Calculated properties

We ran RPBE//rev-vdW-DF2 on the reaction MoH2Cp2* → MoH2(Cp)* + (Cp)* on Mo(110) precovered with 4.6 H per nm² (1.75 nm² cell) and found that its ETS − EIS, with the adsorbed reactant as initial state is 0.18 eV and its transition-state energy relative to the gas-phase reactant is -2.08 eV. We ran ωB97M-V//ωB97X-D3(BJ) on the unimolecular gas-phase decomposition of SiCl2(C2H4) to SiCl2 + C2H4 (remark: not checked against measurements) and found that its bond dissociation energy D_0 is 0.89 eV. When an isolated pair of neutral He and Cu atoms (lowest electronic state found, relative to the separate atoms) is calculated with scalar-relativistic Hartree-Fock (remark: not checked against measurements), the interaction energy ΔE_int at 0.05 Å is 11415.3 eV, the interaction energy ΔE_int at 0.07 Å is 7173.6 eV, the interaction energy ΔE_int at 0.1 Å is 4215.2 eV, the interaction energy ΔE_int at 0.125 Å is 2953.9 eV, the interaction energy ΔE_int at 0.15 Å is 2167.7 eV and the interaction energy ΔE_int at 0.2 Å is 1257.4 eV. We ran r²SCAN on an O atom (bonded to 1 In and 2 Ga at 1.87 to 2.21 Å) in amorphous oxide of In and Ga in the atomic ratio 1:2 (quenched structure 2, no defects) (remark: such values missed their lab check; a learned potential made the glass) and found that its ¹⁷O quadrupole coupling C_Q (eQV_zz/h) is 4.22 MHz and its asymmetry ηQ of the quadrupole coupling tensor is 0.54. When the appearance of Br⁺ from gaseous C2F3Br under electron impact (co-products: C2F3 + 2 e⁻) (parent molecule: bromotrifluoroethylene) is calculated with r2SCAN-D4//ωB97X-D3(BJ), the thermochemical threshold at 0 K is 15.22 eV. We ran rev-vdW-DF2 on C–C bond scission (C2* → 2 C*) on the N–Ti-terminated (100) surface of TiN and found that its TS bond distance of the cleaving C–C bond is 2.05 angstrom, its ν_imag of the transition state (magnitude, slab frozen) is 241 1/cm, its net charge on the adsorbate at the saddle point (Bader partitioning) is -0.03 e and its ΔZPE‡ (forward) is -0.04 eV. When the gas-phase ion-pair formation e⁻ + NMe3 → NMe2⁺ + CH3⁻ + e⁻ (parent molecule: trimethylamine) is calculated with CCSD(T)//ωB97X-D3(BJ) (remark: not checked against measurements; a ground state's spin is unsure; the ion is taken intact, though it has a lower isomer), the thermochemical threshold at 0 K is 12.19 eV. We ran B2GP-PLYP-D3(BJ)//ωB97X-D3(BJ) on the gas-phase dissociative ionization e⁻ + GeCl3(OiPr) → GeCl3⁺ + OiPr + 2 e⁻ (remark: not checked against measurements) and found that its thermochemical threshold at 0 K is 12.29 eV. When an In atom (bonded to 3 C, and to Si of the surface) of intact adsorbed InMe3 on pristine p(2×2)-reconstructed Si(100) with buckled dimers (θ = 0.85 nm⁻²) is calculated with r2SCAN ΔSCF on r2SCAN+rVV10 geometries (remark: not checked against measurements; at best metastable, as a reacted form is lower), the In 3d5/2 binding energy shift relative to In bonded to 3 C in gas-phase trimethylindium is -2.76 eV, the initial-state part of the In 3d5/2 shift (relative to In bonded to 3 C in gaseous InMe3) is -0.63 eV and the final-state (screening) part of the In 3d5/2 shift (relative to In bonded to 3 C in gaseous InMe3) is -2.13 eV. When the gas-phase reaction MoO2Cl2 → MoOCl2 + O is calculated with a collision-limit estimate on r2SCAN-D4//PBE0-D3(BJ) with Lindemann falloff (remark: not checked against measurements), the lg(k_upper / s⁻¹) at 300 °C, 100 Pa of N2 is -39.2. When CO2 on the Si-terminated (110) surface of Mo3Si is calculated with optB88-vdW//rev-vdW-DF2 (remark: the same calculation in rev-vdW-DF2 missed its lab check), the energy of adsorption (negative = exothermic) is -0.45 eV and the reaction energy to form it from the gases H2O, CH4 and H2 is 1.42 eV. When a Zn atom (bonded to 5 O; to 4 O without the defect; 2.65 Å from the defect) at interstitial H (charge -1; as a hydroxyl; nearest metals In at 2.5 Å, Zn at 2.7 Å, Zn at 2.7 Å, Zn at 2.7 Å and Zn at 2.7 Å) in amorphous InGaZnO_x (In/Ga/Zn molar ratio 1/1/4) is calculated with r²SCAN (remark: not checked against measurements; a learned potential made the glass; metals trap two of the electrons, and in HSE06 such forms are almost never as stable as charge +1; includes a lasting rearrangement of the glass; without the cell's charged background, about 0.2 eV higher per unit of positive charge; with the core hole its sign may differ), the Zn 1s XPS binding energy shift (initial-state approximation) referenced to the mean of all Zn sites in the defect-free film is -0.28 eV and the initial-state Zn 1s core-level binding energy shift relative to the same atom in the defect-free structure is -0.27 eV.